compound & system & method & remark & result \\
\hline
amorphous GaZnO_x (Ga/Zn = 2/1) & Ga atom (with a share of the trapped electrons; neighbours O at 1.85, 1.92 and 2.05 Å; nearest metal Zn at 2.43 Å; 1.71 Å from the defect) at an O vacancy (charge 0; the missing O was bonded to 2 Ga and 1 Zn; nearest metals Ga at 1.7 Å, Zn at 1.7 Å, Ga at 2.4 Å, Ga at 3.2 Å and Ga at 3.5 Å) & HSE06 on r²SCAN geometries & such values missed their lab check; a learned potential made the glass & ⁷¹Ga quadrupole coupling C_Q (eQV_zz/h) 31.0 MHz; asymmetry ηQ of the quadrupole coupling tensor 0.74 \\
amorphous mixed oxide of indium, gallium and zinc in the atomic proportions 1:4:1 & Ga atom (bonded to 4 O; 4.00 Å from the defect) at interstitial H (charge -1; as H on metal; nearest metals In at 1.9 Å, In at 2.1 Å, Ga at 2.8 Å, In at 3.0 Å and Ga at 3.0 Å) & LAK on r²SCAN geometries & such values missed their lab check; a learned potential made the glass; usually not the lowest form at this charge & ⁷¹Ga quadrupole coupling C_Q (eQV_zz/h) 14.6 MHz \\
amorphous GaZnO_x (Ga/Zn = 5/1) & Ga atom (bonded to 4 O; to 5 O without the defect; 1.69 Å from the defect) at an O vacancy with one H 4.0 Å away (charge +1; as H on metal; the missing O was bonded to 3 Ga; the metals nearest to the vacant site are Ga at 1.7 Å, Ga at 2.1 Å, Ga at 2.4 Å, Ga at 3.0 Å and Ga at 3.4 Å) & DFT (r2SCAN) & such values missed their lab check; a learned potential made the glass; includes a lasting rearrangement of the glass & ⁷¹Ga quadrupole coupling C_Q (eQV_zz/h) 17.1 MHz; asymmetry ηQ of the quadrupole coupling tensor 0.18 \\
amorphous-phase Ga₂O₃ & Ga atom (bonded to 6 O; 3.91 Å from the defect) at an O vacancy (charge +2; the missing O was bonded to 3 Ga; nearest metals Ga at 1.6 Å, Ga at 2.1 Å, Ga at 2.2 Å, Ga at 3.1 Å and Ga at 3.3 Å) & HSE06 on r²SCAN geometries & such values missed their lab check; a learned potential made the glass; includes a lasting rearrangement of the glass & ⁷¹Ga quadrupole coupling C_Q (eQV_zz/h) -11.8 MHz \\
amorphous In-Ga oxide (In:Ga = 1:2) & Ga atom (bonded to 4 O; 3.13 Å from the defect) at an O vacancy holding one H (charge +1; as H on metal; the missing O was bonded to 3 Ga; nearest metals Ga at 1.6 Å, Ga at 2.8 Å, Ga at 2.9 Å, In at 3.1 Å and Ga at 3.5 Å) & DFT (r2SCAN) & such values missed their lab check; a learned potential made the glass; the sign means little, as η is near 1 & ⁷¹Ga quadrupole coupling C_Q (eQV_zz/h) 17.4 MHz; asymmetry ηQ of the quadrupole coupling tensor 1 \\
amorphous In-Ga oxide (In:Ga = 1:5) & Ga atom (bonded to 5 O at 1.86 to 2.02 Å) (the 3rd highest in coupling of 3 such), defect-free, quenched sample 7 & DFT (r2SCAN) & such values missed their lab check; a learned potential made the glass & ⁷¹Ga quadrupole coupling C_Q (eQV_zz/h) -15.6 MHz; asymmetry ηQ of the quadrupole coupling tensor 0.54 \\